[one-shot HSE06 on r²SCAN+rVV10 orbitals and geometries] a free-standing (011) film of 8 cation layers cut from polar orthorhombic (Pca21) Hf0.5Zr0.5O2, polar axis c, Hf and Zr in alternate planes, with 2 H2O taken up on each face per 37 Å² cell (remark: not checked against measurements; it may have no barrier to the lower form; sensitive to the arrangement of H; only metastable; the k-mesh can miss a band edge): electron affinity (from the bulk band edge, polarization's positive face) = -0.24 eV, electron affinity (from the bulk band edge, polarization's negative face) = 1.90 eV
[one-shot HSE06 on r²SCAN+rVV10 orbitals and geometries] isolated slab with 5 metal-atom layers built from bulk P42/nmc HfO2 in the (112) orientation, indexed on a 3.6 × 3.6 × 5.2 Å cell, bare, held to its symmetry (remark: not checked against measurements; keeps its phase only while its symmetry is held; the k-mesh can miss a band edge): electron affinity (from the bulk band edge, mean of both faces) = 1.06 eV
[one-shot HSE06 on r²SCAN+rVV10 orbitals and geometries] a free-standing (11-20) film of 6 cation layers cut from α (corundum, R-3c) Al2O3, indexed on a 4.8 × 4.8 × 13.0 Å cell, in-plane lattice relaxed, with areas as cut, bare (remark: not checked against measurements; the k-mesh can miss a band edge): electron affinity (from the bulk band edge, mean of both faces) = 1.52 eV
[HSE06 on r²SCAN+rVV10 geometries] a free-standing (101) film of 8 cation layers cut from polar orthorhombic (Pca21) ZrO2, polar axis c, with 1 × (F⁻ added on the positive face and O replaced by F on the negative face) per 37 Å² cell (remark: not checked against measurements; the k-mesh can miss a band edge): electron affinity (from the bulk band edge, polarization's positive face) = 2.11 eV, electron affinity (from the bulk band edge, polarization's negative face) = 2.78 eV
[r²SCAN+rVV10] freestanding anatase-phase (I41/amd) TiO2 nanosheet with (100) faces and 8 cation layers, 2×1 cell, with 4 HCl taken up on each face per 72 Å² cell (remark: not checked against measurements; sensitive to the arrangement of H; the k-mesh can miss a band edge): electron affinity (from the bulk band edge, mean of both faces) = 5.92 eV